Calculated properties

[RPBE on r²SCAN geometries] vanadium aluminum carbide (V2AlC) in P6_3/mmc, Ni diffusion by exchange with a vacancy, on Al's site, paired with a vacancy of Al (remark: the same calculation in r2SCAN missed its lab check; diffusion in real samples may be far faster): Q with thermal equilibrium vacancies (relative to bulk Al) = 3.56 eV
[HSE06 hybrid DFT] interstitial oxygen close to the interface between Al2SiO5 and GaN(0001), 1.3 Å into the amorphous Al2SiO5 from interface 2, the N face, (000-1), of GaN against Al2SiO5, bonded to 2 Al + 1 Si at charge +2, bonded to 3 Al at charge -2 (remark: one site in one model; includes a wider rearrangement of the stack; the defect moves or rebonds away from this site; its depth differs with its charge; this method missed its lab check): defect transition level (0/-2) above E_V of GaN = 1.72 eV, E_C − E_t (0/-2, GaN) = 1.49 eV, defect level (0/-2) above E_V of a-Al2SiO5 = 2.65 eV, CTL (0/-2) depth below the a-Al2SiO5 CBM = 3.07 eV
[HSE06 on r²SCAN geometries] amorphous gallium zinc oxide with an atomic Ga:Zn ratio of 5:1, O atom (bonded to 3 Ga; 3.09 Å from the defect) at an O vacancy (charge +2; the missing O was bonded to 3 Ga and 1 Zn; nearest metals Ga at 1.9 Å, Ga at 2.3 Å, Zn at 2.5 Å, Ga at 2.8 Å and Ga at 3.0 Å) (remark: such values missed their lab check; a learned potential made the glass; includes a lasting rearrangement of the glass): ¹⁷O quadrupolar coupling constant C_Q = 6.79 MHz
[G0W0@ωB97X-D3(BJ)//ωB97X-D3(BJ)] gaseous MnCp(CO)(SMe2), name: carbonyl(cyclopentadienyl)(dimethyl sulfide)manganese (remark: not checked against measurements): binding energy of the occupied level numbered 1 from the HOMO, degenerate sets counted once = 5.9 eV, binding energy of the occupied level numbered 2 from the HOMO, degenerate sets counted once = 6.2 eV, binding energy of the occupied level numbered 3 from the HOMO, degenerate sets counted once = 6.6 eV, binding energy of the occupied level numbered 4 from the HOMO, degenerate sets counted once = 7.5 eV, binding energy of the occupied level numbered 5 from the HOMO, degenerate sets counted once = 7.7 eV, binding energy of the occupied level numbered 6 from the HOMO, degenerate sets counted once = 8.8 eV
[r²SCAN molecular dynamics] bare Cu(111), one impact of a neutral 50 eV Ar atom, incident at 30° from the normal, on a line that passes 0.53 Å from Cu at the top and 1.92 Å from Cu at the top, slab at 0 K, depths below the host's highest atom, negative above it (remark: one trajectory, not a mean): depth of the projectile at t = 0.8 fs = -3.90 Å, depth of the projectile at t = 5 fs = -3.33 Å, depth of the projectile at t = 9.2 fs = -2.77 Å, depth of the projectile at t = 13.4 fs = -2.21 Å, depth of the projectile at t = 17.6 fs = -1.65 Å, depth of the projectile at t = 22.1 fs = -1.10 Å
[DFT (PBEsol)] polar orthorhombic ZrO2 (space group Pca2_1) with 6.25% of the cations replaced by Zn and 6.25% by Mo, stress-free, one quasi-random Zr28Zn2Mo2O64 cell, lowest unconstrained path found for polarization reversal in 32 formula units (remark: not checked against measurements; the saddle is unconfirmed; its saddle is one of uniform reversal): energy barrier to polarisation reversal, ΔE_b = 11.8 meV per formula unit
[rev-vdW-DF2] bare RuAl(110), ordered monolayer of the alcohol C12H26O (R-OH → RO* + ½ H2, R = dodecyl), 5.32 molecules per nm², 2 per cell (remark: this kind of calculation missed its lab check; r2SCAN+rVV10's magnetism here may be an artefact; such changes were mostly too negative): work function difference (coated minus uncoated) = -2.18 eV
[HSE06-D3(BJ)//r²SCAN+rVV10] AlOF in the amorphous phase, ligand transfer F* + AlCl2(CH3) → Cl* + AlFCl(CH3), which hands Cl to a top Al atom (originally bonded to 4 F and 2 O), 1.39 nm² cell (remark: r2SCAN+rVV10 missed its lab check on barriers; a lower path may exist; a more strongly bound state lies off this path; one site of one small amorphous model; the barrier may be largely the molecule's release from another site; the starting site has a lower form): largest cumulative energy rise from any state to a later one on the reaction and desorption pathway = 1.74 eV
[LAK on r²SCAN+rVV10 geometries] 2H-stacked MoTe2 (P63/mmc) in which bromine substitutes for 1% of the tellurium atoms (impurity density 2.6×10²⁰ cm⁻³), bulk layered crystal, periodic array of neutral dopants, at the undoped r2SCAN+rVV10 lattice, site symmetry m, no spin-orbit coupling (remark: not checked against measurements; another form is close in energy, and other methods may prefer it): ratio of doped to pristine conduction band velocity where E_F would lie with one electron per dopant, corrected for the array's zone folding = 0.95, conduction-band spectral weight after unfolding, at the energy one electron per impurity atom would reach = 94 %, Br character of the CB (at E_F for 1 e⁻ per dopant) = 0.2 %, host CB weight on the substitution site before doping (at E_F for one electron per dopant) = 0.2 %
[r²SCAN with semicore states] a-InGaZnO (In:Ga:Zn = 1:1:4), O atom (bonded to 1 In and 3 Zn at 1.96 to 2.18 Å), defect-free, quenched sample 5 (remark: such values missed their lab check; a learned potential made the glass): ¹⁷O quadrupolar coupling constant C_Q = -1.38 MHz
[PBEsol ΔSCF on r²SCAN+rVV10 geometries] clean AlN(10-10) slab, C atom (in C6H16NSi; bonded to 3 H and C; C-C 1.54 Å; one of 3 alike) of reacted SiH3(NiPr2) (split into C6H16NSi (on Al and N) and H (on Al)), coverage 1.08 per nm² (remark: not checked against measurements; other products may be lower): C 1s core-level shift with respect to C bound to 3 H and another C in gaseous SiH3(NiPr2) = -0.02 eV
[HSE06 on r²SCAN geometries] an extra Co atom in amorphous SiOₓ with x = 1.75, Fermi level at mid-gap (remark: not checked against measurements; the glass is a bond-switching model): ground-state charge state = 1 e
[transition-state theory on RPBE with r²SCAN+rVV10's prefactor] one Ag adatom at the triangular-microfaceted B step of the Mg(0001) surface (remark: the same calculation in r2SCAN+rVV10 missed its lab check on barriers; the adatom is metastable, as it's lower once it enters or rearranges the surface; the prefactor is assumed, and may be tenfold off; only a scale, as the barrier is under 3 kT): rate constant k(25 °C) per path for descent of the step by the exchange mechanism = 1.7e+11 s⁻¹, rate constant k(100 °C) per path for descent of the step by the exchange mechanism = 2.6e+11 s⁻¹, rate constant k(250 °C) per path for descent of the step by the exchange mechanism = 4.2e+11 s⁻¹, rate constant k(400 °C) per path for descent of the step by the exchange mechanism = 5.4e+11 s⁻¹
[PBEsol on HSE06 geometries] zircon (ZrSiO4), H at an interstitial site paired with substitutional F on the O site, charge +1, spin 1/2, about C1 symmetry, nucleus: Si with 4 O at 1.60 to 1.73 Å, 3.11 Å from the atom with the most spin (remark: this charge is never the stable one; the isotropic part lacks core polarization): isotropic HFCC of ²⁹Si = -2.64 MHz, ²⁹Si anisotropic HFCC A_aniso (A∥ = A_iso + 2A_aniso) = -0.23 MHz
[r2SCAN meta-GGA] amorphous Ga-Zn oxide (Ga:Zn = 1:5), Zn atom (with a share of the trapped electrons; neighbours O at 2.02, 2.02 and 2.07 Å; nearest metal Ga at 2.44 Å; 1.59 Å from the defect) at an O vacancy (charge 0; the missing O was bonded to 1 Ga and 3 Zn; nearest metals Ga at 1.5 Å, Zn at 1.6 Å, Zn at 2.7 Å, Zn at 2.8 Å and Zn at 3.1 Å) (remark: a learned potential made the glass): additional s electron count in the atom's sphere compared with its defect-free value = 0.07
[rev-vdW-DF2] saddle point for F migration into the Si-terminated (021) surface of ZrSi2, axes c < a < b, the most weakly bound atom of an adsorbed layer of 4.9 F atoms/nm² (3 per cell), with the others left on the surface, between its most stable site on the surface and that up to 2.58 Å deep (remark: the saddle leads to a state with another adatom moved): maximal host-lattice displacement u_max produced jointly by all F atoms in the cell = 0.84 Å, substrate distortion energy E_dist per cell from all fluorine atoms combined = 1.89 eV